Computed values

With r2SCAN+U, we obtain for the (100) surface of Y3Fe5O12 (Ia-3d) a surface energy of 1.3 J/m2.
With r2SCAN, we obtain for a (210) slab of Hf₄RuCu (No. 216) a surface energy of 2.2 J/m2.
With r2SCAN, we obtain for the (100) surface of HfTa3Ga2 (Fmm2) a surface energy of 2.6 J/m2.
Calculations on a (012) slab of RaSrAuSi₃ (No. 69) with r2SCAN yield a surface energy of 0.7 J/m2.
Calculations on a (102) slab of InSn₂Bi (No. 59) with RPBE yield a surface energy of 0.2 J/m2.
Calculations on a (001) slab of Sc₂Te₃ (No. 70) with r2SCAN+rVV10 yield a surface energy of 0.5 J/m2.
Calculations on a (041) slab of HfSe₅ (No. 63) with r2SCAN+rVV10 yield a surface energy of 0.3 J/m2.
With r2SCAN+rVV10, we obtain for a (111) slab of SiBr₂Cl₂ (No. 15) a surface energy of 0.1 J/m2.
Calculations on a (105) slab of Ag₃InGa₂Se₆ (No. 82) with r2SCAN+rVV10 yield a surface energy of 0.5 J/m2.
With r2SCAN, we obtain for a (101̄0) slab of LuFe₄B (No. 191) a surface energy of 2.3 J/m2.
Calculations on a (111) slab of Li₂CuSn (No. 216) with r2SCAN yield a surface energy of 0.7 J/m2.
With r2SCAN, we obtain for a (111) slab of cubic double perovskite Sr₂MgWO₆ a surface energy of 1.5 J/m2.
With r2SCAN+rVV10, we obtain for a (201̄) slab of PdGa₃(NO₂)₄(NO₃)₁₆ (No. 5) a surface energy of 0.2 J/m2.
Calculations on a (101̄1) slab of FeVTe₂ (No. 164) with r2SCAN yield a surface energy of 0.8 J/m2.
Calculations on a (101̄0) slab of Zn₃₅VO₃₆ (No. 156) with r2SCAN yield a surface energy of 1.1 J/m2.
Calculations on a (100) slab of Gd₃Pd₆Ga₂ (No. 229) with r2SCAN yield a surface energy of 1.4 J/m2.
With r2SCAN, we obtain for a (116) slab of SmNi₂P₂ (No. 139) (non-spin-polarized) a surface energy of 1.2 J/m2.
Calculations on a (101̄7) slab of InAsTe₃ (No. 160) with r2SCAN+rVV10 yield a surface energy of 0.3 J/m2.
Calculations on a (0001) slab of La₂RhSi (No. 160) with r2SCAN+rVV10 yield a surface energy of 0.5 J/m2.
Calculations on a (210) slab of HfPd₄Au₄ (No. 139) with RPBE yield a surface energy of 0.9 J/m2.
With r2SCAN, we obtain for a (331) slab of NbMo (No. 227) a surface energy of 2.9 J/m2.
Calculations on a (001) slab of monazite-type CaSO₄ with r2SCAN yield a surface energy of 0.4 J/m2.
With r2SCAN+rVV10, we obtain for a (112̄1) slab of BaPd₃Cu₂ (No. 191) a surface energy of 1.5 J/m2.
Calculations on a (311) slab of Sc₄SnO (No. 15) with r2SCAN (remark: perhaps lowered by a distortion) yield a surface energy of 1.3 J/m2.
Calculations on the (10-11) surface of BiCo2O6 (P-31m) with r2SCAN+rVV10 yield a surface energy of 1.1 J/m2.
Calculations on a (101̄2) slab of NaCu₂S₂ (No. 164) with r2SCAN yield a surface energy of 0.4 J/m2.
Calculations on a (0001) slab of Ta₄H₃Se₂S₆ (No. 187) with r2SCAN yield a surface energy of 0.0 J/m2.
Calculations on a (202̄1) slab of delta′-NbN (No. 194) with PBEsol yield a surface energy of 2.6 J/m2.
With r2SCAN, we obtain for a (100) slab of SmNi₂Sn₂ (No. 11) (non-spin-polarized) a surface energy of 1.1 J/m2.
Calculations on a (211) slab of Heusler PrAu₂In with r2SCAN yield a surface energy of 1.0 J/m2.
With r2SCAN, we obtain for a (111) slab of orthorhombic YF₃ (No. 62) a surface energy of 0.8 J/m2.
With r2SCAN+rVV10, we obtain for a (100) slab of C15 YFe₂ (No. 227) a surface energy of 1.7 J/m2.